With DD-r²SCAN, we obtain for Te on O's site in wurtzite ZnO (P63mc) (net spin 0 μB at charge +2 and 1 μB at charge +1) (remark: a lower electronic state was found; one vibration describes it poorly; such barriers missed their lab check, and real ones can be far lower) a Marcus capture barrier (electron capture at charge +2) of 0.04 eV, a classical capture barrier from the configuration-coordinate curves (hole capture at charge +1) of 0.12 eV and a Marcus capture barrier (hole capture at charge +1) of 0.06 eV.